Crystal, Space group, Method, Result
trigonal BaLaCu2As2, "P-3m1, no. 164", SCAN, calculated bandgap 0.00 eV
trigonal SrCaCu2Ga2, "P-3m1, no. 164", MACE-MPA-0 (machine-learned potential), formation enthalpy -0.31 eV/atom